First-principles data

HSE06+D3 gives HfSnS4 (C2/m) (-1.5% biaxial strain in the (100) plane) a largest Sn–ligand distance in the first coordination shell of 2.585 angstrom and a (100) out-of-plane strain of 0.808 %.

r2SCAN+rVV10 gives SnC6Si (Amm2) (uniaxially strained by +2% along [010]) a largest Sn–ligand distance in the first coordination shell of 2.216 angstrom and an average transverse strain of -0.536 %.

DFT (r2SCAN) gives Pb2Sn2S3Te (Pmm2) (uniaxially strained by -1.2% along [100]) a largest Sn–ligand distance in the first coordination shell of 3.316 angstrom and an average transverse strain of 0.453 %.

DFT (r2SCAN) predicts that La4NiPt3Sn2 (Cm) ((010) in-plane biaxial strain of +2%) has a largest Sn–ligand distance in the first coordination shell of 3.019 angstrom and a (010) out-of-plane strain of -2.504 %.

DFT (r2SCAN) predicts that TlI-type SnS ((010) in-plane biaxial strain of -1%) has a largest Sn–ligand distance in the first coordination shell of 2.883 angstrom and a (010) out-of-plane strain of 0.470 %.

DFT (r2SCAN) predicts that Pb2Cd2SnSe5 (P-1) (at a pressure of 4 GPa) has a largest Sn–ligand distance in the first coordination shell of 3.008 angstrom and a volume strain ε_V of -5.959 %.